Simulation summary

## CoPd (space group P63/mmc)
PBEsol results
magnetic moment: 1.11 μB per atom
measured: CoPd (Fm-3m): saturation moment per atom 1.16 μB (extrapolated to 0 K and infinite field, magnetic induction)

## Fe2Cs3O4 (space group Cmcm)
r2SCAN results
magnetic moment: 0.78 μB per atom